amorphous-phase InGaZnO4, O atom (bonded to 1 Ga and 2 Zn; 3.99 Å from the defect) at an O vacancy (charge 0; the missing O was bonded to 1 In, 2 Ga and 1 Zn; nearest metals Ga at 1.5 Å, Ga at 1.7 Å, Zn at 2.2 Å, In at 2.4 Å and Ga at 3.5 Å) | LAK on r2SCAN geometries (remark: such values missed their lab check; a learned potential made the glass) | oxygen-17 quadrupolar coupling C_Q -4.17 MHz